[DFT-r2SCAN] Ti2CoPd in P4/mmm, (100) surface, ending in half a plane of Ti over CoPd: work function = 3.42 eV
[DFT-r2SCAN] Y2RhSi3 in P63/mmc, (10-10) surface, ending in half a plane of Y over Y: work function = 3.06 eV
[DFT-r2SCAN] Ba3RuO7 in P4/mbm, (101) surface, ending in BaO over O: work function = 4.67 eV
[r2SCAN+rVV10] Cu2CdGeTe2Se2 in Fmm2, (111) surface, ending in half a plane of Se over Cu: work function = 5.47 eV
[DFT-r2SCAN] B4TbV (1 0 0) surface in Pbam, No. 55, outermost layer B (out of TbVB2), subsurface B, TbVB (out of TbVB2) and B: work function = 4.36 eV
[r2SCAN+rVV10] AgNTe2 (1 1 0) surface in Cmmm, No. 65, outermost layer a half-occupied layer of Te, subsurface Ag, pattern: 2 of 2 that end so: work function = 5.02 eV
[DFT-r2SCAN] TiTa5C3 in C2/m, (001) surface, ending in Ta over Ta2C and Ta: work function = 4.67 eV
[DFT-r2SCAN] MnO8Sb2Sn (0 0 1) surface in Cmmm, No. 65, outermost layer a half-occupied layer of SbO2, subsurface MnO2: work function = 5.49 eV
[DFT-r2SCAN] Ga4Pt2ScY (1 0 2) surface in Amm2, No. 38, outermost layer a half-occupied layer of Sc, subsurface Ga: work function = 4.14 eV
[DFT-r2SCAN] cubic perovskite CsYbF3 in Pm-3m, (100) surface, ending in half a plane of CsF over YbF2: work function = 1.84 eV
[DFT-r2SCAN] V5CrSi2 in P-4m2, (001) surface, ending in half a plane of V over V2Si: work function = 3.82 eV
[DFT-r2SCAN] K8Na3Tl13 (01-12) surface in R-3m, No. 166, outermost layer K, subsurface Tl: work function = 2.38 eV
[DFT-r2SCAN] InPt2Sc (1 0 0) surface in Fm-3m, No. 225, outermost layer a half-occupied layer of Pt, subsurface ScIn: work function = 4.55 eV
[DFT-r2SCAN] AlIr4Si3Sr2 (1 0 1) surface in P-4m2, No. 115, outermost layer a half-occupied layer of Sr, subsurface IrAl: work function = 2.91 eV
[DFT-r2SCAN] Zr5N2 in C2/c, (001) surface, ending in Zr over Zr and N: work function = 2.83 eV
[DFT-r2SCAN] Ce3Tl5 (1 1 0) surface in Cmcm, No. 63, outermost layer Ce, subsurface 2 Tl: work function = 2.84 eV
[DFT-r2SCAN] Al18Mg3Ti2 (1 1 1) surface in Fd-3m, No. 227, outermost layer 3 Al, subsurface Mg3Ti: work function = 4.13 eV
[DFT-r2SCAN] LaTaGe3 in P63/mmc, (0001) surface, ending in Ta over LaGe3: work function = 3.13 eV
[DFT-r2SCAN] Nb7B6C3 in Cmmm, (010) surface, ending in NbC over Nb: work function = 3.87 eV
[DFT-r2SCAN] Hf3TaC4 in R-3m, (0001) surface, ending in Hf over C, Hf, C and Hf: work function = 4.78 eV
[DFT-r2SCAN] Ni6Si4Y (20-21) surface in P-6m2, No. 187, outermost layer Si, subsurface Ni2Si2: work function = 4.41 eV
[DFT-r2SCAN] MgTi3Zn4 (0 1 0) surface in Pmmm, No. 47, outermost layer Ti2Zn2, subsurface MgTiZn2: work function = 4.32 eV
[DFT-r2SCAN] Al8Fe4Ho (1 0 1) surface in I4/mmm, No. 139, outermost layer HoFe2Al2, subsurface Al: work function = 3.93 eV
[DFT-r2SCAN] RhIn3 in P42/mnm, (111) surface, ending in half a plane of In over In: work function = 4.11 eV
[DFT-r2SCAN] PtSeSn (0 2 1) surface in Pca2_1, No. 29, outermost layer a half-occupied layer of Se, subsurface Sn, Pt, Se and Sn: work function = 4.54 eV
[DFT-r2SCAN] S24Ti13 (1 1 0) surface in P-1, No. 2, outermost layer 12 S, subsurface 12 Ti: work function = 5.71 eV
[DFT-r2SCAN] CrNb3S6 in P6322, (0001) surface, ending in half a plane of Cr over 3 S: work function = 4.16 eV
[DFT-r2SCAN] BaSn2Zn2 (0 0 1) surface in P4/nmm, No. 129, outermost layer a half-occupied layer of Ba, subsurface Zn: work function = 2.23 eV
[DFT-r2SCAN] CGa2Mn6 (1 0 1) surface in P4/mmm, No. 123, outermost layer a half-occupied layer of Mn, subsurface MnGa: work function = 3.92 eV
[DFT-r2SCAN] Ca2NiZn in P21/m, (10-1) surface, ending in 2 Ca over Zn: work function = 2.41 eV
[DFT-r2SCAN] DyInMg (10-10) surface in P-62m, No. 189, outermost layer DyInMg, subsurface Mg: work function = 3.60 eV
[DFT-r2SCAN] ScTiFe4 in F-43m, (100) surface, ending in 2 Fe over Ti: work function = 3.97 eV